First-principles data

When Si dangling bond with two Si and one O back bonds near the Si(001)/HfSiO4 interface (0.6 Å into the Si from interface 2, the lower (001) face of Si against HfSiO4, total charge 0, reaction: Si• + H2O → Si-OH + H) is calculated with LC-ωPBE (remark: one path at one site in one model; the bonds that change differ from those named; the released atom ends up bonded, not free; the products have a lower arrangement; not checked against measurements), the final-state energy on the reaction path, measured from the unreacted neutral dangling bond and isolated H2O is -0.22 eV.